Computed values

crystal  space group  system  theory  remark  result
corundum (Al2O3)  -  pair made of Al-site Si and a H interstitial, μ_tot(q = +1) = 1 μB, μ_tot(q = 0) = 0 μB, q = +1 in a metastable atomic configuration  HSE06  one charge is never the lowest (negative U); such barriers missed their lab check, and real ones can be far lower  electron capture barrier Eb (classical, CCD, initial charge state q = +1) 0.27 eV; Eb (Marcus), electron capture, q = +1 0.23 eV; classical hole trapping barrier from configuration-coordinate potential energy curves, defect charge 0 before capture 0.72 eV; Marcus activation energy for hole capture by the defect in charge state 0 0.25 eV
HfF4(100)  -  ligand transfer F* + BCl3 → Cl* + BFCl2, which hands Cl to a top Hf atom (originally bonded to 6 F; already with 2 Cl in place of as many F), 1.52 nm² cell  HSE06-D3(BJ)//r2SCAN+rVV10  not checked against measurements; other bonds change too  energy change of reaction, separated reactants to products after desorption 0.23 eV; reaction energy from the separated reactants to the adsorbed products, before desorption -0.36 eV; reaction energy of the product desorption step 0.59 eV
product complex in the RhF5 + SiCl3F abstraction channel of the gas-phase RhF6 + SiCl3 reaction  -  triplet electronic state  ωB97X-D3(BJ)  -  ΔS with respect to the free reactants at 298 K and 1 bar -154.7 J/(mol K); sum of Hirshfeld charges on the atoms of the first reactant -0.30 e; net spin population on the first reactant fragment 2.00
gas-phase abstraction Co(EtCp)2 + H → Co(cyclo[C(CH2CH2)CHCHCHCH])(EtCp) + H2  -  -  PBE0-D3(BJ)//ωB97X-D3(BJ)  the same calculation in ωB97M-V missed its lab check on activation energies  ΔH‡ (298 K, triplet path, vs. separated reactants) 27.1 kJ mol⁻¹
the aqueous cleavage of the V-O bond of VO(OH)2-OVO(OH)2 (a cluster model of V2O5) by F⁻  -  3 further explicit waters, etchant at 1 mol/L, a path on which the metal first binds the new group  ωB97M-V/C-PCM//B3LYP-D4  this method missed its lab check; the vibrations don't confirm a saddle; the metal has fewer neighbors than in many solids, so may react far more easily than its film; the metal may hold too few waters; ωB97M-V's barriers on metals are below measured ones; forms with a further bridge, which can be much lower, were left out  overall free-energy barrier ΔG‡ (25 °C, largest climb from the reactants or any earlier minimum) 51.2 kJ mol⁻¹; decadic logarithm of the Eyring–Polanyi rate per bond in s⁻¹ at 25 °C with etchant at 1 mol dm⁻³ 3.8
the reaction SiIOH* → SiOH* + I* on Si-terminated Mo5Si3(110)  -  -  rev-vdW-DF2  not checked against measurements  energy change of the surface reaction, each species adsorbed on its own -0.65 eV
rhombohedral LaAlO3  R-3c  Ca on La's site next to interstitial H, in its lowest form at each charge  HSE06  rough, as the host's stress is far from linear; the supercell may bias an open shell's anisotropy; not checked against measurements  ΔE^f (q = +1, EF = Ev, hydrostatic, ΔV/V0 = -1.5%) 35 meV; ΔE^f (q = +1, EF = Ev, hydrostatic, ΔV/V0 = +1.5%) -40 meV; change in defect formation energy at +2% biaxial strain in the (001) plane for charge state +1, with the Fermi level at the VBM -84 meV; strain-induced shift in formation energy for the lowest-energy defect orientation, uniaxial stress along [100], -1% strain, q = +1, EF = E_VBM 79 meV
α-quartz SiO2  P3221  C on Si's site next to a vacancy of O, net spin 1 μB at charge -1 and 0 μB at charge -2  HISS  it has rearranged away from the named sites; such values missed their lab check  vertical photoionization energy for electron emission from charge state -2 1.98 eV; classical (Franck-Condon) emission energy for radiative hole capture at charge -2 6.99 eV